First-principles data

MoO2Cl2 adsorbed on a full inhibitor layer of butylsilane (bound by SiH3(nBu) + H* → SiC4H11* + H2; 2.7 per nm²), less one molecule per cell, on amorphous Al2O3 film surface with an areal OH density of 7.2/nm² (1.11 nm² supercell) was studied in HSE06-D3(BJ)//r²SCAN+rVV10 (remark: not checked against measurements; one patch of a glass that a learned potential made; the slab has a lower form), where its adsorption energy of the intact molecule, negative when bound equals -0.91 eV. (cyclopentadienyl)tris(dimethylamido)hafnium adsorbed on (101)-oriented α-cristobalite SiO2 with surface Si–H species at an areal density of 4.9 nm⁻² (1.63 nm² supercell) was studied in ωB97M-V//r²SCAN+rVV10 (remark: not checked against measurements), where its adsorption energy of the intact molecule, negative when bound equals -0.75 eV. Tris(cyclopentadienyl)lanthanum adsorbed on a full inhibitor layer of (dimethylamino)trimethylsilane (bound by SiMe3(NMe2) + H* → SiC3H9* + C2H7N; 2.5 per nm²) on amorphous HfO2 film surface with an areal OH density of 6.7/nm² (1.19 nm² supercell) was studied in r²SCAN+rVV10 (remark: not checked against measurements; one patch of a glass that a learned potential made), where its adsorption energy of the intact molecule, negative when bound equals -1.13 eV. HfCl4 adsorbed on a full inhibitor layer of phenol (bound by phenol → C6H5O* + ½ H2; 4.7 per nm²) on bare Cu(111) (1.48 nm² cell) was studied in r²SCAN+rVV10 (remark: not checked against measurements), where its adsorption energy of the intact molecule, negative when bound equals -0.39 eV. Triethylaluminium adsorbed on a full inhibitor layer of butanethiol (bound by BuSH → C4H9S* + ½ H2; 6.1 per nm²), less one molecule per cell, on clean (110) surface of tungsten (1.48 nm² supercell) was studied in r²SCAN+rVV10 (remark: not checked against measurements; the reference layer relaxed to a lower form), where its adsorption energy of the intact molecule, negative when bound equals -0.60 eV. H2 adsorbed on a full inhibitor layer of HCOOH (bound by HCOOH → CHO2* + ½ H2; 5.6 per nm²) on clean TiN (100) facet (1.78 nm² supercell) was studied in optB88-vdW//r²SCAN+rVV10 (remark: r2SCAN+rVV10 missed its lab check on layers' densities and losses), where its adsorption energy of the intact molecule, negative when bound equals -0.11 eV. Within rev-vdW-DF2//r²SCAN+rVV10, tetrakis(dimethylamido)hafnium adsorbed on a full inhibitor layer of 1,2-ethanedithiol (bound by ethanedithiol + NH2* → C2H5S2* + NH3; 3.4 per nm²) on a-Si3N4 slab terminated by NH2 (4.3 nm⁻²) and NH (4.3 nm⁻²) (1.16 nm² supercell) (remark: not checked against measurements; one patch of a glass that a learned potential made; the reference layer relaxed to a lower form; the slab has a lower form) is found to have an adsorption energy of the intact molecule, negative when bound of -0.71 eV. Within rev-vdW-DF2//r²SCAN+rVV10, bis(ethylcyclopentadienyl)ruthenium adsorbed on a full inhibitor layer of 1,3-diisopropylimidazol-2-ylidene (bound by IiPr → C9H15N2* + ½ H2; 1.9 per nm²) on clean (0001) surface of ruthenium (1.57 nm² supercell) (remark: not checked against measurements) is found to have an adsorption energy of the intact molecule, negative when bound of -0.58 eV.